Q: What does r2SCAN+rVV10 give for ScOF (Pbca)?
A: The self-trapped hole (STH) binding energy is 0.69 eV, the self-trapped hole (STH) level above Ev is 2.07 eV and the hole hopping activation energy Ea is 0.03 eV.

Q: What does VASP (PBEsol with hybrid band edges) give for Na-doped SnSe (10^18.68 cm⁻³) grown at 340 °C with an anion share of 1?
A: The log₁₀(p/cm⁻³) is 18.70, the log10(compensating charge concentration [cm^-3]) is 12.01 and the dopant supersaturation is -0.228 eV.

Task: estimate the DFT code (PBEsol) result for WSe2: monolayer WSe2 with 3 Si added and 2 Se removed, structure df3c56.
Answer: energy relative to the initial configuration -0.38 eV

Q: What does band alignment in G0W0 (on r2SCAN's bands) give for the F3 In1 Sn1(010) surface (P-1, #2) (against: Si)?
A: The ionization energy (G0W0) is 6.71 eV, the G0W0 electron affinity is 2.99 eV, the G0W0 conduction band offset at the most stable surface relative to silicon is 1.63 eV, the G₀W₀ hole barrier Φh from Si at the lowest-energy surface is 0.78 eV and the quasiparticle barrier height min(Φe, Φh) from Si at the G_0W_0 level is 0.78 eV.